DFT results

Q: What does ωB97X-D3(BJ) give for gaseous GeCl3(NC4H8)⁻ (doublet, anion of: trichloro(pyrrolidino)germane)?
A: The highest Hirshfeld spin population on one Cl atom is 0.21 and the Hirshfeld spin population on the pyrrolidino ligand is 0.05.

Q: What does ωB97X-D3(BJ) give for gaseous HfCl3I⁺ (doublet, cation of: trichloroiodohafnium)?
A: The highest Hirshfeld spin population on one Cl atom is 0.10 and the Hirshfeld spin population on the I atom is 0.89.

Q: What does ωB97X-D3(BJ) give for gaseous SnCl4(NCMe)⁺ (doublet, cation of: (acetonitrile)tetrachlorotin)?
A: The highest Hirshfeld spin population on one Cl atom is 0.64 and the Hirshfeld spin population on the acetonitrile ligand is 0.00.

Task: estimate the ωB97X-D3(BJ) result for gaseous InCl3(NH3)⁺ (doublet, cation of: amminetrichloroindium).
Answer: highest Hirshfeld spin population on one Cl atom 0.50 and Hirshfeld spin population on the ammine ligand 0.00

Q: What does ωB97X-D3(BJ) give for gaseous MoCl5(SMe2) (name: pentachloro(dimethyl sulfide)molybdenum)?
A: The highest Hirshfeld spin population on one Cl atom is 0.08 and the Hirshfeld spin population on the dimethyl sulfide ligand is 0.01.

Task: estimate the ωB97X-D3(BJ) result for gaseous WCl5(AsH3)⁻ (triplet, anion of: (arsine)pentachlorotungsten).
Answer: highest Hirshfeld spin population on one Cl atom 0.14 and Hirshfeld spin population on the arsine ligand 0.06

Task: estimate the ωB97X-D3(BJ) result for gaseous TaCl4Br⁺ (doublet, cation of: bromotetrachlorotantalum).
Answer: highest Hirshfeld spin population on one Cl atom 0.32 and Hirshfeld spin population on the Br atom 0.67

Q: What does ωB97X-D3(BJ) give for gaseous SnCl4(NMe3)⁻ (doublet, anion of: tetrachloro(trimethylamine)tin)?
A: The highest Hirshfeld spin population on one Cl atom is 0.19 and the Hirshfeld spin population on the trimethylamine ligand is 0.08.

Q: What does ωB97X-D3(BJ) give for gaseous ScCl2Br⁺ (doublet, cation of: bromodichloroscandium)?
A: The highest Hirshfeld spin population on one Cl atom is 0.34 and the Hirshfeld spin population on the Br atom is 0.65.

Task: estimate the ωB97X-D3(BJ) result for gaseous TaCl4(SMe)⁻ (doublet, anion of: tetrachloro(methanethiolato)tantalum).
Answer: highest Hirshfeld spin population on one Cl atom 0.07 and Hirshfeld spin population on the methanethiolato ligand 0.08

Task: estimate the ωB97X-D3(BJ) result for gaseous SiCl4(NHMe2)⁻ (doublet, anion of: tetrachloro(dimethylamine)silicon).
Answer: highest Hirshfeld spin population on one Cl atom 0.15 and Hirshfeld spin population on the dimethylamine ligand 0.11

Task: estimate the ωB97X-D3(BJ) result for gaseous MoCl4(PMe3)⁺ (doublet, cation of: tetrachloro(trimethylphosphine)molybdenum).
Answer: highest Hirshfeld spin population on one Cl atom 0.08 and Hirshfeld spin population on the trimethylphosphine ligand -0.01

Task: estimate the ωB97X-D3(BJ) result for gaseous HfCl4(NH3)⁺ (doublet, cation of: amminetetrachlorohafnium).
Answer: highest Hirshfeld spin population on one Cl atom 0.52 and Hirshfeld spin population on the ammine ligand 0.00

Task: estimate the ωB97X-D3(BJ) result for gaseous BCl2(OiPr)⁺ (doublet, cation of: dichloro(isopropoxy)borane).
Answer: highest Hirshfeld spin population on one Cl atom 0.03 and Hirshfeld spin population on the isopropoxo ligand 0.95

Q: What does ωB97X-D3(BJ) give for gaseous TaCl4(OMe)⁻ (doublet, anion of: tetrachloro(methoxo)tantalum)?
A: The highest Hirshfeld spin population on one Cl atom is 0.06 and the Hirshfeld spin population on the methoxo ligand is 0.00.

Q: What does ωB97X-D3(BJ) give for gaseous SbCl2I⁻ (doublet, anion of: dichloroiodoantimony)?
A: The highest Hirshfeld spin population on one Cl atom is 0.07 and the Hirshfeld spin population on the I atom is 0.06.

Task: estimate the ωB97X-D3(BJ) result for gaseous MoCl3(OMe) (name: trichloro(methoxo)molybdenum).
Answer: highest Hirshfeld spin population on one Cl atom 0.16 and Hirshfeld spin population on the methoxo ligand 0.09

Task: estimate the ωB97X-D3(BJ) result for gaseous TaCl5(CO)⁻ (doublet, anion of: carbonylpentachlorotantalum).
Answer: highest Hirshfeld spin population on one Cl atom 0.08 and Hirshfeld spin population on the carbonyl ligand 0.19

Task: estimate the ωB97X-D3(BJ) result for gaseous SnCl3I⁻ (doublet, anion of: trichloroiodotin).
Answer: highest Hirshfeld spin population on one Cl atom 0.18 and Hirshfeld spin population on the I atom 0.35

Task: estimate the ωB97X-D3(BJ) result for gaseous TaCl5(NH3)⁺ (doublet, cation of: amminepentachlorotantalum).
Answer: highest Hirshfeld spin population on one Cl atom 0.50 and Hirshfeld spin population on the ammine ligand 0.00

Task: estimate the ωB97X-D3(BJ) result for gaseous SbCl2Br⁻ (doublet, anion of: bromodichloroantimony).
Answer: highest Hirshfeld spin population on one Cl atom 0.07 and Hirshfeld spin population on the Br atom 0.05

Q: What does ωB97X-D3(BJ) give for gaseous GeCl3(SMe)⁺ (doublet, cation of: trichloro(methanethiolato)germane)?
A: The highest Hirshfeld spin population on one Cl atom is 0.01 and the Hirshfeld spin population on the methanethiolato ligand is 0.95.

Task: estimate the ωB97X-D3(BJ) result for gaseous GaCl2(OSiH3)⁻ (doublet, anion of: dichloro(siloxo)gallium).
Answer: highest Hirshfeld spin population on one Cl atom 0.11 and Hirshfeld spin population on the siloxo ligand 0.08

Task: estimate the ωB97X-D3(BJ) result for gaseous YCl2(SH)⁺ (doublet, cation of: dichloro(sulfanyl)yttrium).
Answer: highest Hirshfeld spin population on one Cl atom 0.14 and Hirshfeld spin population on the sulfanyl ligand 0.84